DFT results

[HSE06] chalcostibite CuSbS2 in Pnma, at 3 GPa: conduction-band effective mass = 0.61 m_e
[LAK] Ba2BO3Br in P321: conduction-band effective mass = 0.53 m_e
[GLLB-SC] Pb2GaO3Br in P4/nmm, at 9 GPa: conduction-band effective mass = 0.34 m_e
[r2SCAN] α-GeSe in Pnma, orthorhombic: conduction-band effective mass = 0.25 m_e
[r2SCAN] Ca2AsI in P3m1: conduction-band effective mass = 0.76 m_e
[AM05] ZrTiPd2Si2 in R3m, +1.6% biaxial strain in the (11-20) plane (remark: doubtful): conduction-band effective mass = 1.00 m_e
[r2SCAN+rVV10] C6HCl2N3O6 in C2 (remark: doubtful): conduction-band effective mass = 6.50 m_e
[PBEsol] CaHfN2O8 in P-3 (remark: doubtful): conduction-band effective mass = 3.65 m_e
[PBEsol] triclinic Mg₂Si₂SbPAs₂ in P1, triclinic: conduction-band effective mass = 0.40 m_e
[rev-vdW-DF2] monoclinic ordered HfS₀.₅Se₁.₅ in Pm, monoclinic: conduction-band effective mass = 0.43 m_e
[HSE06+D3(BJ)] monoclinic TeOI₂ in P2₁/c, monoclinic, at 1 GPa: conduction-band effective mass = 0.87 m_e
[MGGAC] hexagonal AuCN in P6mm, hexagonal: conduction-band effective mass = 0.28 m_e
[r2SCAN+D3(BJ)-ATM] C5H5BO4 in P21/c, -1.2% biaxial strain in the (001) plane: conduction-band effective mass = 5.11 m_e
[mBJ] monoclinic BeP₂ in P2₁/c, monoclinic, at 10 GPa (remark: doubtful): conduction-band effective mass = 0.46 m_e
[r2SCAN] monoclinic Rb₂PbHfSe₄ in P2/m, monoclinic (remark: doubtful): conduction-band effective mass = 0.58 m_e
[TM] Zr2Sn2S5Se3 in P3m1: conduction-band effective mass = 0.59 m_e